First-principles data

According to r2SCAN meta-GGA, interstitial Cl in Cu2O in Pn-3m has a net atomic charge of Cl from Bader analysis, defect charge state 0 of -0.61 e and a net atomic charge of Cl from Bader analysis, defect charge state -1 of -0.69 e.
According to r2SCAN+rVV10, Cl_i in rhombohedral GeTe (remark: the guest may have taken a host atom's site) has a net atomic charge of Cl from Bader analysis, defect charge state -1 of -0.67 e.
At the HSE06 hybrid DFT level, Cl-substituted N site in an a-HfO2 stack with TiN(001) electrodes on both sides and 5.2 more O per square nanometre (at interface 1, in the electrode monolayer next to the oxide, with 1 Hf–defect and 5 Ti–defect bonds, 8.6×10¹³ cm⁻²) (remark: one site in one model; includes another atom's leaving its site) shows a Bader charge of the Cl atom of -0.76 e.
At the r2SCAN+rVV10 level, Cl_i in 1T-HfS2 in P-3m1 (remark: the guest may have taken a host atom's site) shows a net atomic charge of Cl from Bader analysis, defect charge state +1 of -0.68 e.
According to r2SCAN meta-GGA, Cl on N's site in Al7BN8 in Cm (an ordered alloy, on the 2a site with 1 B + 3 Al neighbours at a mean 1.83 Å) (remark: this charge state isn't settled; may be far off, from a poor partition) has a net atomic charge of Cl from Bader analysis, defect charge state +2 of -0.96 e, a net atomic charge of Cl from Bader analysis, defect charge state 0 of -1.03 e and a net atomic charge of Cl from Bader analysis, defect charge state -2 of -1.02 e.
According to r2SCAN+rVV10, Cl_Sb in InSb has a net atomic charge of Cl from Bader analysis, defect charge state +2 of -0.70 e.